| crystal | symmetry | case | theory | remark | result |
|---|---|---|---|---|---|
| Mn$_{2}$Co$_{21}$B$_{6}$ | Fm$\bar{3}$m | Zn-for-Co substitution ($\mathrm{Zn_{Co}}$) (3-fold site), 1 in every 21 substituted | PBEsol+DMFT | - | highest long-lived on-site d-electron moment in the paramagnetic (PM) phase 3.552 μB; largest instantaneous d-shell magnetic moment 3.719 μB |
| Ca$_{3}$Ni$_{2}$Zn$_{2}$Sb$_{4}$ | P$\bar{3}$m1 | Cu-for-Zn substitution ($\mathrm{Cu_{Zn}}$), 1 in every 6 substituted | r2SCAN meta-GGA | - | substitution energy E$_{sub}$ 0.54 eV |
| Cr$_{6}$Rh$_{5}$Pt | Immm | (001) surface plane, t$_{film}$ = 5.6 Å | DFT-LDA | doubtful | electron work function 4.83 eV |
| Sc$_{4}$ZrCu$_{5}$ | P4/mmm | neutral vacancy on the Zr sublattice ($\mathrm{V_{Zr}}$), 40-atom supercell | r2SCAN meta-GGA | - | DOS near E$_{F}$ (about ±0.4 eV) 0.789 states/eV per atom |